Task: estimate the DFT-r2SCAN result for an O dopant on a N site (site 2 of 3) in rhombohedral ordered Hf<sub>0.2</sub>Ti<sub>0.8</sub>N in R-3m, No. 166 (1 in 20).
Answer: density of states within about 0.4 eV of the Fermi level 0.393 states/eV per atom

Task: estimate the DFT-PBEsol result for a neutral S vacancy defect in a sheet of H<sub>2</sub>Al<sub>2</sub>SO<sub>3</sub> (32-atom cell).
Answer: height between the outermost atoms 5.731 Å, mean outward shift of the defect site's first shell of neighbours -1.411 Å and largest shift of a host atom 1.588 Å

Q: What does DFT-HSE06 give for a nanosheet of monoclinic HfPtS<sub>4</sub> (hafnium platinum sulfide) in P2/m, No. 10 (3 layers) (remark: doubtful: the cells may differ in a second way, such as a distortion that only some of them made, so their differences needn't come from the stated change)?
A: The electron affinity is 4.95 eV.

Task: estimate the rev-vdW-DF2 result for a nanosheet of monoclinic PbSnO<sub>2</sub> (lead tin oxide) in P2<sub>1</sub>/m, No. 11 (2 layers).
Answer: ionization potential 4.40 eV